Calculated properties

Task: estimate the r2SCAN result for Al2O3 (space group R-3c) (corundum-type structure, in hydrostatic tension).
Answer: d(Al–O) of the most stretched bond at mean linear strain ε = 0% 1.855 Å, d(Al–O) of the most stretched bond at mean linear strain ε = 0.8% 1.870 Å, d(Al–O) of the most stretched bond at mean linear strain ε = 2% 1.893 Å, d(Al–O) of the most stretched bond at mean linear strain ε = 4% 1.931 Å, d(Al–O) of the most stretched bond at mean linear strain ε = 6% 1.968 Å and d(Al–O) of the most stretched bond at mean linear strain ε = 8% 2.007 Å